First-principles data

Cs₃WO₃F₃ [No. 146] by DFT-r2SCAN -> enthalpy of formation -2.75 eV atom⁻¹